Calculated properties

When the aluminum–lanthanum complex (Al$_{\mathrm{Hf}}$–La$_{\mathrm{Hf}}$) in baddeleyite-type hafnium dioxide (charge -2, atom: Hf with 7 O at 2.06 to 2.30 Å, 3.3 Å from the defect) is calculated with r²SCAN ΔSCF (remark: such values missed their lab check, which had only other elements; the frozen core may make Hf's shifts 10 to 20% too large), the binding-energy shift of the Hf 4f photoemission peak from its position in the defect-free material is -0.73 eV, the initial-state contribution to the Hf 4f core-level shift relative to the perfect crystal is -0.71 eV and the final-state contribution to the Hf 4f core-level shift relative to the perfect crystal is -0.02 eV.